First-principles data

Calculations on Ag4Cu3Al [Pmm2, #25] with LDA+SOC yield a DOS within ~0.4 eV of E_F of 0.292 states/eV per atom.

With PBE+SOC, we obtain for the (110) surface of GaAlAs2 [Pmn21] (7.2 Å film) a VBM depth below vacuum of 4.38 eV.

Calculations on Al4PSb3 [Cm] with PBE+D3 yield a heat of formation of -0.23 eV atom⁻¹.

Calculations on willemite-II Si3N4 with HSEsol yield a calculated largest eigenvalue gap in the neighborhood of the Fermi level of 5.411 eV and a calculated occupied-unoccupied gap of 5.411 eV. As measured, Si3N4 (amorphous) has a band gap of 5.0 eV (approximate value).

Calculations on PbSbAsO6 [P312, #149] with TPSS (remark: doubtful: it includes the strain energy of another functional's geometry) yield a heat of formation of -1.39 eV atom⁻¹.

With DFT (r2SCAN), we obtain for the (0001) surface of ilmenite-type LiNbO3 [R-3] (18.9 Å film) an electron affinity (EA) of 2.57 eV. In experiments on LiNbO3 (R3c), the electron affinity is 1.5 eV.

Calculations on a slab model of the (11-20) surface of Ga3Al2Sb5 (≈9-Å-thick layer, film plane {110} in the underlying cubic frame) with PW91 yield a VBM depth below vacuum of 4.56 eV.

Calculations on a tantalum-for-niobium substitution in NbNiAl2 [I-4m2, #119] (20% Ta-doped) with DFT (r2SCAN) yield a DOS within ~0.4 eV of E_F of 0.765 states/eV per atom.

Calculations on a slab model of the (100) surface of HfSi (~14 Å thick) with optB88-vdW yield a work function Φ of 3.19 eV.

With DFT-LDA, we obtain for the (010) surface of SrSnS3 [Pnma] (3.9 Å film) an electron affinity (EA) of 4.28 eV.

Calculations on the (11-20) face of IrPtAu2 [P-6m2, #187] (d_slab = 5.5 Å) with DFT-LDA yield a work function Φ of 5.58 eV.

Calculations on a neutral Nb vacancy (next to 6 Se) in Nb2SSe3 [P3m1] (24-atom cell, from the pure elements) with PBE+D3(BJ) yield a formation energy of 4.36 eV.